Computed values

CCSD(T)//ωB97X-D3(BJ) predicts that the gas-phase dissociation PH2(OtBu) → PH2 + OtBu (remark: not checked against measurements) has a bond strength (BDE, 0 K) of 3.38 eV.

B2GP-PLYP-D3(BJ)//ωB97X-D3(BJ) predicts that the gas-phase reaction (LiI)2 → 2 LiI (remark: not checked against measurements) has a bond strength (BDE, 0 K) of 2.02 eV.

PBE0-D3(BJ)//ωB97X-D3(BJ) gives the gas-phase dissociation YOCl → YCl + O (remark: not checked against measurements) a bond strength (BDE, 0 K) of 6.66 eV.

B2GP-PLYP-D3(BJ)//ωB97X-D3(BJ) predicts that the gas-phase dissociation GaMeCl2 → GaMeCl + Cl (remark: not checked against measurements) has a bond strength (BDE, 0 K) of 4.36 eV.

PBE0-D3(BJ)//ωB97X-D3(BJ) predicts that the gas-phase dissociation tBuCOOH → tBu + HOCO (parent molecule: pivalic acid) (remark: not checked against measurements) has a bond strength (BDE, 0 K) of 3.64 eV.

ωB97M-V//ωB97X-D3(BJ) gives the gas-phase dissociation PH2(NH2) → PH(NH2) + H (remark: not checked against measurements; a structure keeps a stray imaginary mode) a bond strength (BDE, 0 K) of 3.18 eV.

ωB97M-V//ωB97X-D3(BJ) gives gas-phase Ru(CO)<sub>4</sub>(OH<sub>2</sub>) fragmentation yielding Ru(CO)<sub>4</sub> and H<sub>2</sub>O (remark: not checked against measurements) a bond strength (BDE, 0 K) of 0.32 eV.

PBE0-D3(BJ)//ωB97X-D3(BJ) gives gas-phase GeF(OH)<sub>2</sub> fragmentation yielding GeF(OH) and OH (remark: not checked against measurements) a bond strength (BDE, 0 K) of 1.99 eV.

PBE0-D3(BJ)//ωB97X-D3(BJ) predicts that the vapor-phase elimination of atomic H from CH<sub>2</sub>SH to give H<sub>2</sub>CS (parent molecule: sulfanylmethyl radical) (remark: not checked against measurements) has a bond strength (BDE, 0 K) of 2.00 eV.

r2SCAN-D4//ωB97X-D3(BJ) predicts that the gas-phase dissociation Hf(NMe2) → Hf + NMe2 (remark: not checked against measurements; an atom's spin-orbit lowering may be too small) has a bond strength (BDE, 0 K) of 3.84 eV.

PBE0-D3(BJ)//ωB97X-D3(BJ) predicts that gas-phase VO(NH<sub>2</sub>) fragmentation yielding VO and NH<sub>2</sub> (remark: not checked against measurements) has a bond strength (BDE, 0 K) of 3.16 eV.

ωB97M-V//ωB97X-D3(BJ) predicts that the gas-phase dissociation ZrCl4(PMe3) → ZrCl4 + PMe3 (remark: not checked against measurements) has a bond strength (BDE, 0 K) of 1.02 eV.

B2GP-PLYP-D3(BJ)//ωB97X-D3(BJ) gives gas-phase IrO(OH)<sub>2</sub> fragmentation yielding IrO(OH) and OH (remark: not checked against measurements) a bond strength (BDE, 0 K) of 2.83 eV.

CCSD(T)//ωB97X-D3(BJ) predicts that the gas-phase dissociation GaMe2(OH2) → GaMe(OH2) + CH3 (remark: not checked against measurements) has a bond strength (BDE, 0 K) of 1.47 eV.

ωB97M-V//ωB97X-D3(BJ) predicts that gas-phase ZrCl(NH<sub>2</sub>) fragmentation yielding ZrCl and NH<sub>2</sub> (remark: not checked against measurements; a ground state's spin is unsure) has a bond strength (BDE, 0 K) of 4.46 eV.

PBE0-D3(BJ)//ωB97X-D3(BJ) predicts that the gas-phase dissociation Ge(OEt)4 → Ge(OEt)3 + OEt (remark: not checked against measurements; a structure keeps a stray imaginary mode) has a bond strength (BDE, 0 K) of 3.65 eV.